| formula | functional | remark | result |
|---|---|---|---|
| film of tetragonal CuAl2(211) on tetragonal ZnSnSb2(110) | r²SCAN+rVV10 with HSE06 band edges | this method failed a lab check: a barrier's change between two metals on one substrate | electron injection barrier 0.24 eV; hole injection barrier 0.12 eV |
| CaGe2/InP(110) Schottky contact | r²SCAN with HSE06 band edges | this method failed a lab check: a barrier's change between two contacts on one III–V crystal; this method failed a lab check: a barrier's change between two nitrides or other such compounds on Si or Ge | electron injection barrier 0.03 eV; hole injection barrier 1.31 eV |
| VIr3 on 4H-SiC(0001) | r²SCAN with HSE06 band edges | this method failed its lab check | electron injection barrier 1.54 eV; hole injection barrier 1.59 eV |
| Ru(0001) on ZrO2(001) (tetragonal zirconia structure) | r²SCAN+rVV10 with HSE06 band edges | - | electron injection barrier 1.64 eV |
| ZrC on BeTe(001) | r²SCAN with HSE06 band edges | this method failed a lab check: a barrier's change between two contacts on one III–V crystal; this method failed a lab check: a barrier's change between two nitrides or other such compounds on Si or Ge | electron injection barrier 1.73 eV; hole injection barrier 0.68 eV |
| ZrPt3/O-terminated diamond(100) Schottky contact | r²SCAN with HSE06 band edges | this method failed its lab check | electron injection barrier 3.36 eV; hole injection barrier 1.94 eV |
| Li(110)–ZnO(10−10) interface | r²SCAN+rVV10 with HSE06 band edges | - | electron injection barrier -0.25 eV |
| TaGe2/AlGaAs2(001) Schottky contact | r²SCAN with HSE06 band edges | this method failed a lab check: a barrier's change between two contacts on one III–V crystal; this method failed a lab check: a barrier's change between two nitrides or other such compounds on Si or Ge | electron injection barrier 1.13 eV; hole injection barrier 0.61 eV |